Simulation summary

Mg8AgAl2 (space group Immm)
functional: DFT (r2SCAN)
principal EFG component V_zz at the Ag site: -2.21 ×10²¹ V/m²
EFG asymmetry parameter η at the Ag site: 0.57
principal EFG component V_zz at the Al site: 0.61 ×10²¹ V/m²
EFG asymmetry parameter η at the Al site: 0.99
absolute value of the nuclear quadrupole coupling constant of aluminum: 2.17 MHz
highest nuclear quadrupole resonance frequency of aluminum: 0.576 MHz

ordered Hf0.5Zr0.5O2 (space group P21)
functional: GW (G0W0@r²SCAN)
calculated direct gap E_g^dir: 6.25 eV
Z(VBM): 0.77
quasiparticle weight at the conduction band minimum: 0.82
calculated energy gap including spin-orbit interaction: 6.06 eV
calculated E_g^dir (with SOC): 6.23 eV